DFT results

| Crystal | Symmetry | System | Theory | Remark | Maximum zone-center phonon frequency (no LO-TO splitting) [1/cm] |
|---|---|---|---|---|---|
| rhombohedral Si$_5$CGe$_4$ | #160 | -1% uniaxial strain along [0001] | SevenNet-l3i5 (machine-learned potential) | without LO-TO splitting | 678 |